Calculated properties

Q: What does MACE-MPA-0 (machine-learned potential) give for VW2Cr3 intermetallic [P4/mmm, tetragonal]?
A: The E_form is -0.03 eV atom⁻¹.

Q: What does rVV10 give for a 2D form of Hf2ZrS4Se2 [Cm, monoclinic] (layer number N = 1)?
A: The E_form is -1.47 eV atom⁻¹.

Task: estimate the HSE06 result for Ni2AuAgSn4 intermetallic [C2/m, monoclinic] (remark: doubtful: it includes the strain energy of another functional's geometry).
Answer: E_form -0.17 eV atom⁻¹

Q: What does optB88-vdW give for SrRhAs (strontium rhodium arsenide) [P2_13, cubic] (remark: doubtful: it includes the strain energy of another functional's geometry)?
A: The E_form is -0.86 eV atom⁻¹.

Task: estimate the N12 result for SiGeS2Se2 [P2_1, monoclinic] (remark: doubtful: it includes the strain energy of another functional's geometry).
Answer: E_form -0.44 eV atom⁻¹

Task: estimate the r²SCAN result for Zr3RhCu2Al3 intermetallic [P-62m, hexagonal].
Answer: E_form -0.65 eV atom⁻¹

Task: estimate the SevenNet-0+D3(BJ) (machine-learned potential) result for a 2D form of Bi3InSb2Te9 [Cm, monoclinic] (layer number N = 1).
Answer: E_form -0.14 eV atom⁻¹

Q: What does HSE06 give for Cs2RbMnO4 (cesium rubidium manganese oxide) [Imm2, orthorhombic]?
A: The E_form is -1.54 eV atom⁻¹.

Q: What does SevenNet-0+D3(BJ) (machine-learned potential) give for Sr2Ag2ZrS5 (strontium silver zirconium sulfide) [C2/m, monoclinic]?
A: The E_form is -1.46 eV atom⁻¹.

Task: estimate the r2SCAN+D4 result for Ba5Zn6 intermetallic [P-6m2, hexagonal] (remark: doubtful: it includes the strain energy of another functional's geometry).
Answer: E_form -0.15 eV atom⁻¹

Q: What does vdW-DF give for W3Se4STe [Cm, monoclinic] (remark: doubtful: it includes the strain energy of another functional's geometry)?
A: The E_form is -0.35 eV atom⁻¹.

Task: estimate the PET-OMat-S (machine-learned potential) result for Ag2Cu3 intermetallic [R-3m, rhombohedral].
Answer: E_form 0.10 eV atom⁻¹

Task: estimate the r²SCAN result for Mg2HgSe3 [Cc].
Answer: E_form -1.05 eV atom⁻¹

Task: estimate the HSE06 result for SnSiGe2Se8 [C2].
Answer: E_form -0.37 eV atom⁻¹

Q: What does PBEsol give for VPd11 intermetallic [Cmmm, orthorhombic]?
A: The E_form is -0.14 eV atom⁻¹.

Task: estimate the r²SCAN result for LaNiSnSi (lanthanum nickel tin silicide) [Cmcm, orthorhombic].
Answer: E_form -0.77 eV atom⁻¹